{"compound": "InOCl", "system": "sheet", "method": "HSE06 hybrid DFT", "theoretical smallest direct gap [eV]": 4.519}
{"compound": "RbSrLaTeO6", "space_group": "F-43m, cubic", "method": "HSE06@PBE", "theoretical electronic band gap [eV]": 4.92}